Calculated properties

When LaGaC (C2/m, monoclinic) is calculated with r2SCAN, the bare conduction-electron plasma energy Ep is 2.83 eV, the lowest bare plasma energy over all polarisations is 2.29 eV, the lowest plasmon excitation energy is 12.86 eV, the solar absorptance of an opaque sample is 49 %, the light transmittance τv of a 10 nm layer is 28 % and the width of the energy range where the principal components of Re ε differ in sign is 0.00 eV.

We ran r2SCAN on Pt6CuIn (P4/mmm, tetragonal) and found that its total DOS at the Fermi energy calculated with SOC is 0.91 per eV per atom.